wurtzite gallium mononitride in No. 186, fluorine on the nitrogen site neighboring zinc on the gallium site, minimum-energy configuration at every charge state; hybrid DFT (HSE06) (remark: a charge isn't stable at this strain; not checked against measurements); change in defect formation energy at +1.5% volumetric strain under hydrostatic deformation, charge state -1, Fermi level at the VBM: -127 meV; formation energy at +2% (001) biaxial strain relative to the unstrained crystal, charge state -1, Fermi level at the valence band maximum: -259 meV
cuprite dicopper oxide, chlorine on the oxygen site neighboring a copper vacancy defect, minimum-energy configuration at every charge state; hybrid DFT (HSE06) (remark: the supercell may bias an open shell's anisotropy; a charge isn't stable at this strain; not checked against measurements); change in defect formation energy at +1.5% volumetric strain under hydrostatic deformation, charge state -1, Fermi level at the VBM: 39 meV; formation energy shift for q = -1 at E_F = E_V under -2% in-plane biaxial strain on (001), energetically preferred orientation: -86 meV; formation energy shift for q = -1 at E_F = E_V under +2% in-plane biaxial strain on (001), energetically preferred orientation: -84 meV; ΔE_form (-1% strain, uniaxial stress ∥ [110], q = -1, E_F at VBM, most stable orientation): -40 meV; ΔE_form (+1% strain, uniaxial stress ∥ [110], q = -1, E_F at VBM, most stable orientation): -28 meV